First-principles data

V₂S₃Te [Imm2], on the lattice of Mo2S3Te by PBE+D3(BJ) -> ⟨dNN⟩ 2.402 angstrom, avg. NN distance at the V site (6 neighbors) 2.441 angstrom
Ta-Mo-Ir compound TaMoIr₂ [P4/mmm] by MACE-MPA-0 (machine-learned potential) (remark: without LO-TO splitting) -> maximum zone-center phonon frequency (no LO-TO splitting) 197 cm-1